First-principles data

Formula  Symmetry  Method  Highest spin moment of any atom [μ_B]
Fe₂PtPd  P2/m  HSE  3.592